Calculated properties

- Ba4SnPbO8 (space group Cmmm): DFT (PBE) ω_max(Γ) of the simulation cell 635.8 cm^-1
- In2AlGaSe4, sheet: MACE-MPA-0+D3(BJ) (machine-learned potential) ω_max(Γ) of the simulation cell 359.0 cm^-1, enthalpy of mixing from the two-dimensional end members InGaSe2 and InAlSe2 of the same structure type -11.81 meV atom⁻¹
- CaI2 (space group P-3m1): PET-MAD-S 1.6+D3(BJ) (machine-learned potential) ω_max(Γ) of the simulation cell 217.9 cm^-1
- In2ScAlO6 (space group Cm): MACE-MPA-0 (machine-learned potential) ω_max(Γ) of the simulation cell 672.5 cm^-1
- tetragonal PbTiO3 (space group P4mm): PET-OMat-S+D3(BJ) (machine-learned potential) ω_max(Γ) of the simulation cell 805.2 cm^-1
- Ta3WC4 (space group Pm-3m): DFT (PBEsol) ω_max(Γ) of the simulation cell 638.9 cm^-1
- rocksalt ScN (space group Fm-3m): PET-MAD-S 1.6 (machine-learned potential) ω_max(Γ) of the simulation cell 522.1 cm^-1
- ordered Mg0.75Cd0.25O (space group Pm-3m): MACE-MPA-0 (machine-learned potential) ω_max(Γ) of the simulation cell 542.6 cm^-1, ΔH_mix relative to CdO (Fm-3m) and MgO (Fm-3m) 124.2 meV atom⁻¹
- Al5BP6 (space group P31m): DFT (PBE) ω_max(Γ) of the simulation cell 612.8 cm^-1, ΔH_mix relative to BP (P63mc) and AlP (P63mc) 79.15 meV atom⁻¹
- ZrSe2 (space group P2_1/c): r2SCAN meta-GGA ω_max(Γ) of the simulation cell 246.6 cm^-1
- ordered Sc0.5Al0.5N (space group P4/mmm): DFT (PBEsol) ω_max(Γ) of the simulation cell 630.4 cm^-1, ΔH_mix relative to ScN (Fm-3m) and AlN (Fm-3m) 190.7 meV atom⁻¹
- TeSe5 (space group P1): PBE+D3(BJ) ω_max(Γ) of the simulation cell 206.8 cm^-1, enthalpy of mixing ΔH_mix with respect to pure P3121 tellurium and P3121 selenium -2.303 meV atom⁻¹
- BeIBr (space group Ima2): PBE+D3(BJ) ω_max(Γ) of the simulation cell 546.1 cm^-1, ΔH_mix relative to BeBr2 (Ibam) and BeI2 (Ibam) 6.541 meV atom⁻¹
- ordered Si0.375Ge0.625 (space group P-43m): MACE-MPA-0 (machine-learned potential) ω_max(Γ) of the simulation cell 332.5 cm^-1, enthalpy of mixing ΔH_mix with respect to pure Fd-3m germanium and Fd-3m silicon 16.76 meV atom⁻¹
- ordered Si0.75Ge0.25O2 (space group C2): MACE-MPA-0 (machine-learned potential) ω_max(Γ) of the simulation cell 1153 cm^-1, ΔH_mix relative to SiO2 (P43212) and GeO2 (P43212) 3.987 meV atom⁻¹
- A15 Nb3Pb (space group Pm-3n): DFT (PBEsol) ω_max(Γ) of the simulation cell 188.4 cm^-1